First-principles data

crystal	case	theory	remark	result
borophosphosilicate glass (BPSG) with 3 B and 2 P atoms per 14 Si atoms (Si28B6P4O75 cell)	one CO molecule	r²SCAN on r²SCAN+rVV10 geometries	not checked against measurements; the glass is a bond-switching model; in some cells what the saddle joins is unconfirmed, or the top is approximate, as no saddle converged	median Ea for permeation (highest transition state on the easiest route through the glass vs. the free gas, n = 5 cells) 0.96 eV; median migration energy Em of 5 model cells (deepest site to the peak of the lowest-barrier path across the glass) 0.97 eV
Si3N4 glass	one Kr atom, at the migration bottleneck of one glass model, inside a ring with 6 Si and 6 N members, centred 1.71 Å from the nearest atom before gas insertion, tightest contact 2.45 Å from guest Kr to host N	r²SCAN+rVV10	not checked against measurements; a learned potential made the glass; bonds of the glass change	ETS − E_gas for permeation (TS: highest point of the easiest path through the glass, gas: free-gas reference state) 8.66 eV; diffusion barrier (highest point on the lowest-barrier path through the glass, relative to the lowest-energy site) 7.04 eV; ZPE correction to the permeation barrier 0.03 eV
HfO2 glass	one Ar atom, at the migration bottleneck of one glass model, inside a ring with 4 Hf and 4 O members, centred 1.78 Å from the nearest atom before gas insertion, tightest contact 2.40 Å from guest Ar to host O	r²SCAN+rVV10	not checked against measurements; a learned potential made the glass; bonds of the glass change; a lower path may be missing	ETS − E_gas for permeation (TS: highest point of the easiest path through the glass, gas: free-gas reference state) 5.18 eV; diffusion barrier (highest point on the lowest-barrier path through the glass, relative to the lowest-energy site) 3.60 eV; ZPE correction to the permeation barrier 0.04 eV
a-Si:H with C_H = 10 at.% (simulation cell: H12Si108)	one H2O molecule, single-cell bottleneck, center-to-nearest-atom distance 0.65 Å in the pristine glass, closest gas–glass approach 1.57 Å between H and H	r²SCAN on r²SCAN+rVV10 geometries	not checked against measurements; a learned potential made the glass; for the intact gas, which may also react with the glass; what the saddle joins is unconfirmed	ETS − E_gas for permeation (TS: highest point of the easiest path through the glass, gas: free-gas reference state) 1.55 eV; diffusion barrier (highest point on the lowest-barrier path through the glass, relative to the lowest-energy site) 1.53 eV